DFT results

When Al2NiRu (P4/mmm) is calculated with DFT (PBEsol), the mass density is 7.125 g/cm³, the ⟨d_NN⟩ is 2.530 Å, the lattice parameter a is 4.070 Å, the c lattice constant is 3.007 Å and the Ni-site bond length averaged over the 8 nearest neighbours is 2.530 Å.

When AuCoNbLa (Amm2) is calculated with DFT (PBEsol), the mass density is 9.993 g/cm³, the ⟨d_NN⟩ is 2.635 Å, the lattice parameter a is 3.628 Å, the b lattice parameter is 3.341 Å, the c lattice constant is 13.37 Å and the Nb-site bond length averaged over the 7 nearest neighbours is 2.694 Å.

We ran r2SCAN meta-GGA on InAlSbAs (Pmm2) and found that its mass density is 4.890 g/cm³, its ⟨d_NN⟩ is 2.590 Å, its lattice parameter a is 4.305 Å, its b lattice parameter is 4.352 Å, its c lattice constant is 6.135 Å and its Sb-site bond length averaged over the 4 nearest neighbours is 2.720 Å.

We ran DFT (PBE) on SnAg3Pt3Sb (Pmm2) and found that its mass density is 13.11 g/cm³, its ⟨d_NN⟩ is 2.832 Å, its lattice parameter a is 4.736 Å, its b lattice parameter is 5.838 Å, its c lattice constant is 5.263 Å and its Ag-site bond length averaged over the 12 nearest neighbours is 2.967 Å.

We ran DFT (PBE) on TiZrC2 (R-3m) and found that its mass density is 5.816 g/cm³, its ⟨d_NN⟩ is 2.244 Å, its lattice parameter a is 3.212 Å, its c lattice constant is 15.64 Å and its Ti-site bond length averaged over the 6 nearest neighbours is 2.220 Å.

Measurements on Sc2CCl2 (P-3m1) find a = 3.399, c = 8.858 Å (1T). When 1T-Sc2CCl2 is calculated with rVV10, the mass density is 3.140 g/cm³, the ⟨d_NN⟩ is 2.448 Å, the lattice parameter a is 3.451 Å, the c lattice constant is 8.859 Å and the Sc-site bond length averaged over the 3 nearest neighbours is 2.344 Å.

When ZnCdMg2O4 (P3m1) (P3m1 order with 30% unlike pairs) is calculated with r2SCAN meta-GGA, the mass density is 4.673 g/cm³, the ⟨d_NN⟩ is 1.989 Å, the lattice parameter a is 3.320 Å and the c lattice constant is 21.63 Å.

As measured, HfO2 (tetragonal, P42/nmc) has a density of 10 g/cm³. We ran DFT (PBE) on polar orthorhombic hafnium oxide (Pca21) and found that its mass density is 10.22 g/cm³.